Calculated properties

## iridium (100) surface with adsorbed NH, periodic surface cell of 1.19 square nanometres
r²SCAN+rVV10//rev-vdW-DF2 results
mean formation energy per adsorbate (13.4 per nm², against NH3(g) and H2(g)): 0.45 eV

## wurtzite GaN with Mg on 8.33% of the cation sites and Si on 8.33% of the cation sites, (0001) film at +2% biaxial strain, one quasi-random Ga40Mg4Si4N48 cell, lowest unconstrained path found for polarization reversal in 48 formula units
HSE06 on r²SCAN+rVV10 geometries results
remark: not checked against measurements
switching barrier: 91.1 meV per formula unit

## rhodium monosilicide (space group Pnma, no. 62), Zr diffusing by the vacancy mechanism, Rh-site species + V_Rh pair, cell setting with b < a < c
RPBE on r²SCAN geometries results
remark: not checked against measurements; may not be converged with the cell's size; the host rearranges differently round the pair and the lone vacancy
solute-vacancy binding energy (positive if they attract): 0.38 eV

## RhH(CO)4* dissociation to Rh(CO)4* + H* on H/Rh(111) with an initial coverage of 9.9 H atoms/nm², periodic surface cell of 1.01 square nanometres
harmonic transition-state theory on rev-vdW-DF2 results
remark: this method missed its lab check on clean surfaces' barriers; may be too fast, as any rise to the separated fragments isn't counted
log10 of the reaction probability per collision from the gas (300 °C, if the layer doesn't block it): 0.0

## α-cristobalite SiO2(101) slab with 4.9 single Si–OH groups per square nanometer of surface, reaction O-Zr(NEtMe)3* + H2O + H2O → O-Zr(NEtMe)2(OH)* + HNEtMe + H2O (co-reactant's ligand exchange; following O-H* + Zr(NEtMe)4 → O-Zr(NEtMe)3* + HNEtMe; the grafted Zr is bonded to one O and one OH of the surface), computational cell spanning 1.63 nm^2
r²SCAN+rVV10 results
remark: other bonds change too
change in the cell's outward dipole (at the transition state, from the surface before the step): 0.41 e Å

## amorphous In-Ga-Zn oxide (In:Ga:Zn = 3:2:1), O atom (bonded to 2 In and 1 Ga; to 3 In and 1 Ga without the defect; 3.80 Å from the defect) at interstitial H (charge +1; as a hydroxyl; nearest metals In at 2.5 Å, In at 2.5 Å, In at 2.6 Å, In at 3.1 Å and Ga at 3.3 Å)
r2SCAN meta-GGA results
remark: such values missed their lab check; a learned potential made the glass
quadrupole coupling C_Q of ¹⁷O: 2.86 MHz
field-gradient asymmetry η: 0.41

## beta-gallium sesquioxide, Mo substituting for Ga (Mo_Ga), charge 0, spin 3/2, on the Ga site with 6 O at a mean 2.00 Å, about Cs symmetry, nucleus: Ga with 4 O at 1.82 to 1.86 Å, 3.37 Å from the atom with the most spin, mean of 2 alike
DD-PBE0 on HSE06 geometries results
remark: the isotropic part lacks core polarization
isotropic ⁶⁹Ga hyperfine coupling a: 20.6 MHz
axial ⁶⁹Ga hyperfine coupling b (A∥ = a + 2b): 0.90 MHz

## clean Ge(111)-2×2 with adatoms, reaction In(CH3)3(g) → In(CH3)2* + CH3* (dissociative adsorption; In(CH3)2 goes to the Ge rest atom and CH3 to the Ge adatom) at an adatom and the nearest rest atom (bare Ge and bare Ge), 1.66 nm² cell
r²SCAN+rVV10 results
remark: this method missed its lab check on barriers
activation barrier (from the adsorbed state): 0.15 eV
transition-state energy (relative to the separated reactants): -0.80 eV
reverse barrier: 1.01 eV

## Ti(OMe)4 adsorbed on bare monoclinic HfO2(-111), molecularly adsorbed at 0.76 per nm²
RPBE-D3//r²SCAN+rVV10 results
remark: not checked against measurements; counts from the monomer, though the vapour can be largely dimers
adsorption energy (negative if bound): -2.67 eV

## hexagonal gallium mononitride, Fe-In pair (Fe_Ga–In_Ga), charge 0, spin 5/2, about Cs symmetry, nucleus: N with 2 Ga at 1.93 Å, 1 Fe at 1.95 Å and 1 In at 2.10 Å, 1.95 Å from the atom with the most spin
HSE06 hybrid DFT results
isotropic ¹⁴N hyperfine coupling a: 5.80 MHz
axial ¹⁴N hyperfine coupling b (A∥ = a + 2b): 0.90 MHz
quadrupole coupling eQVzz/h of ¹⁴N: -0.67 MHz
field-gradient asymmetry η: 0.04
net spin on the atom (in its Voronoi cell): 0.176 electrons
net s spin on the atom (in its PAW sphere): 0.011 electrons

## amorphous Ta2O5 with 4.7 OH groups/nm², Si atom (in C3H9Si; bonded to 3 C, and to O of the surface) of reacted SiMe3Cl (split into C3H9Si (on O) and Cl (with no bond to the surface)), coverage = 0.79/nm2
r²SCAN ΔSCF on r²SCAN+rVV10 geometries results
remark: its lab check passed, but had no case like this; one small patch, and a learned potential made the glass; the surface is metastable, as it has a lower form; other products may be lower
core-level Si 2p3/2 binding energy (from the vacuum level of the adsorbate-free surface, calibrated to one measured line): 104.99 eV

## rhombohedral lanthanum aluminium oxide, Pt substituting for La (Pt_La)
r²SCAN with HSE06 band edges results
remark: spin-orbit coupling matters here, and is left out; less sure for a partly filled d or f shell; r2SCAN misplaces the host's 4f levels; the host's gap may be too narrow
transition level above valence band (-1/-2): 3.27 eV
transition level below conduction band (-1/-2): 2.04 eV
transition level above valence band (-2/-3): 4.12 eV
transition level below conduction band (-2/-3): 1.20 eV

## Zr (space group P63/mmc), Cr migration by the interstitial mechanism
optB86b-vdW on r²SCAN geometries results
magnetic moment of Cr (in the lowest state): 0 μB

## amorphous In-Ga-Zn oxide (In:Ga:Zn = 4:1:1), Ga atom (neighbours O at 1.89, 1.91, 1.93 and 2.05 Å; nearest metal Ga at 2.86 Å; 1.9 Å from the defect) with the most spin in its sphere at an O vacancy with one H 2.0 Å away (charge 0; as H on metal; the missing O was bonded to 3 In and 1 Zn; the metals nearest to the vacant site are In at 1.9 Å, Ga at 1.9 Å, In at 2.5 Å, In at 3.0 Å and Zn at 3.0 Å)
LAK on r²SCAN geometries results
remark: a learned potential made the glass; the structure isn't a minimum in HSE06; it may ionize in a larger cell; this form is never the stable one in HSE06
net s spin on the atom (in its PAW sphere): 0.061 electrons
net p spin on the atom (in its PAW sphere): 0.080 electrons
net d spin on the atom (in its PAW sphere): 0.010 electrons

## 4H-carborundum, Ti-C pair (Ti_Si–C_i), 4H polytype, charge -1, spin 1/2, on the quasi-cubic site of Si, about Cs symmetry, nucleus: Si with 4 C at 1.85 to 1.90 Å, 2.89 Å from the atom with the most spin, mean of 2 alike
HSE06 hybrid DFT results
remark: the isotropic part lacks core polarization
isotropic ²⁹Si hyperfine coupling a: -21.1 MHz
axial ²⁹Si hyperfine coupling b (A∥ = a + 2b): -0.70 MHz

## the second intermediate in the aqueous cleavage of the Si-P bond of SiF3-PH2 (a cluster model of phosphorus-doped silicon) by HF2⁻, 3 further explicit waters, etchant at 1 mol/L, associative path; at this point: adduct
B3LYP-D4/C-PCM results
Si-P distance (bond to the leaving group): 2.378 Å

## amorphous In-Ga-Zn oxide (In:Ga:Zn = 1:2:1), O atom (bonded to 1 In, 1 Ga and 1 Zn; 3.93 Å from the defect) at an O vacancy holding two H (charge +2; as one H on metal and a hydroxyl; the missing O was bonded to 2 In, 1 Ga and 1 Zn; nearest metals Zn at 2.0 Å, In at 2.2 Å, In at 2.3 Å, Ga at 2.5 Å and In at 3.4 Å)
r2SCAN meta-GGA results
remark: not checked against measurements; a learned potential made the glass; without the cell's charged background, about 0.2 eV higher per unit of positive charge; with the core hole its sign may differ
initial-state O 1s binding-energy shift (relative to its element's mean in the defect-free film): -0.50 eV
initial-state O 1s binding-energy shift (relative to the same atom without the defect): -0.10 eV

## vacancy-compensated In-doped ZrO2 in the antipolar Pbca structure, 6.25% In on cation sites, 1.56% V_O on O sites, epitaxially strained to the (111) plane of the polar phase at -2% biaxial strain, in its own lowest-energy orientation, single Zr30In2O63 SQS
HSE06 on r²SCAN+rVV10 geometries results
remark: not checked against measurements
calculated band gap (counting any defect levels): 4.86 eV

## OH(ads) on (Al,Rh)-terminated RhAl(110) with O preadsorbed at 8.9 nm⁻², periodic surface cell of 1.01 square nanometres
r²SCAN+rVV10//rev-vdW-DF2 results
remark: the same calculation in rev-vdW-DF2 missed its lab check on clean surfaces; the surface itself rearranges; may include a further rebuilding of the surface
formation energy (against H2O(g) and H2(g)): -1.28 eV
change in adsorption energy from the clean surface (positive if weaker): -0.52 eV

## gas-phase dissociative electron attachment e⁻ + AsPhCl2 → AsPhCl + Cl⁻
CCSD(T)//ωB97X-D3(BJ) results
remark: not checked against measurements
thermochemical threshold energy at 0 K: -0.36 eV

## cobalt metal (space group P63/mmc, no. 194), bound vacancy–sulfur pair, ferromagnetic host with equilibrated vacancies, in 1 bar H2S + 1 bar H2, compound phases excluded
r²SCAN on rescaled RPBE geometries results
remark: not checked against measurements; this functional tends to overestimate metals' moments
log10 of the solubility in S atoms per host atom (100 °C): -9.9
log10 of the solubility in S atoms per host atom (400 °C): -5.9
log10 of the solubility in S atoms per host atom (800 °C): -3.8

## In-Ga-Zn oxide (amorphous, 1:3:6 metal atomic ratio), In atom (bonded to 5 O; 3.99 Å from the defect) at an O vacancy holding one H (charge +1; as H on metal; the missing O was bonded to 1 Ga and 3 Zn; nearest metals Zn at 1.6 Å, Ga at 2.3 Å, Zn at 2.5 Å, Ga at 3.0 Å and Zn at 3.2 Å)
r2SCAN meta-GGA results
remark: such values missed their lab check, which had only other elements; a learned potential made the glass
quadrupole coupling C_Q of ¹¹⁵In: 296 MHz
field-gradient asymmetry η: 0.52

## Si-H oxidation in Si(SiH3)2(OH)-H by H2O2 with F⁻ in water (Si cluster model), cluster + 3 explicit waters, 1 mol dm⁻³ etchant as a preassociated complex, competing non-lowest path, multistep oxidation
r²SCAN-D4/SMD//B3LYP-D4 results
remark: this method missed its lab check
Gibbs energy barrier at 25 °C (largest rise from the reactants or any minimum reached first): 53.7 kJ/mol

## wurtzite AlN (space group P63mc), Ni on Al's site, charge -2, spin 1/2, about Cs symmetry, nucleus: Al with 4 N at 1.88 to 1.89 Å, 5.06 Å from the atom with the most spin
HSE06 hybrid DFT results
quadrupole coupling eQVzz/h of ²⁷Al: -0.51 MHz
net spin on the atom (in its Voronoi cell): 0.001 electrons
net p spin on the atom (in its PAW sphere): 0.001 electrons